First-principles data

At the rVV10 level, ZrSHCl (space group #160) shows a me* of 0.97 mₑ.
At the TM level, sulphur dioxide (space group #41) (at 2 GPa) shows a me* of 2.22 mₑ.
According to r²SCAN, Ba₃CdO₄ (space group #38) has a me* of 0.28 mₑ.
According to r2SCAN+rVV10, NiTa₂Cl₁₂ (space group #2) (-2.4% uniaxial strain along [100]) (remark: doubtful) has a me* of 3.86 mₑ.
According to PBEsol, Cd₂HfTiO₆ (space group #146) (-1.5% uniaxial strain along [0001]) has a me* of 0.78 mₑ.
At the MGGAC level, ScInS₂ (space group #194) shows a me* of 0.42 mₑ.
According to mBJ, CH₄N₂Se (space group #62) has a me* of 1.92 mₑ.
At the PBEsol level, Ba2InGaO5 (space group Cm) (+1% biaxial strain in the (001) plane) shows a me* of 0.31 mₑ.